First-principles data

With r2SCAN+rVV10, we obtain for Ga$_{0.07}$Sb$_{0.18}$Se$_{0.75}$ glass (remark: a learned potential made the glass) a density of 4.748 g cm⁻³, a Young's modulus (Y) of 16.5 GPa, an average nearest-neighbor bond length of 2.513 Å and a formation energy of -0.143 eV/atom.